Calculated properties

According to r2SCAN, tetragonal SrIn2S4 (space group #97) has an average electron effective mass of 0.30 m_0.

According to HSE06, rhombohedral Ir3Co4 (space group #160) (-1% axial strain in the [1-100] direction) has a calculated band-gap energy of 0.00 eV.

According to MACE-MPA-0 (machine-learned potential), Y3MnAl3Sn2 (space group P-62m) has an elastic stiffness coefficient c44 of 61.72 GPa, a Poisson's ratio (Hill) of 0.255, a v_L (polycrystal) of 4.987 km s⁻¹, a transverse wave speed c_T in a polycrystalline solid of 2.860 km s⁻¹ and a θ_D from the mean sound velocity of 336.9 K.

According to r2SCAN, tetragonal LuScH4F2 (space group #139) has an E_form of -1.63 eV/atom.

According to r2SCAN, Ti3Co3Al2 (space group R32) (on the lattice of Mo3Co3Al2) has a D(E) averaged from about 0.2 eV below to about 0.2 eV above E_F of 0.843 states/eV per atom.

At the GFN1-xTB (tight binding) level, tetragonal Nb2Se (space group #129) (-1% isotropic strain within the (001) plane) (remark: doubtful: it relaxed to a cell whose proportions differ from the given one's by over 8%) shows a D(E) averaged from about 0.2 eV below to about 0.2 eV above E_F of 1.208 states/eV per atom, a strain energy of 1.328 meV per atom and a mean biaxial stress (tension positive) of -1.407 GPa.

Experimentally, Ta2O5 (phase not stated) has a band gap of 4.0 eV (n-type). According to r2SCAN, orthorhombic Ta2O5 (space group #55) (-1% axial strain in the [100] direction) has a calculated band-gap energy of 3.49 eV.

At the PET-OMat-S (machine-learned potential) level, tetragonal Ta2W2Co (space group #139) (remark: not the ground state; without LO-TO splitting) shows a top zone-centre optical mode of 202 cm⁻¹.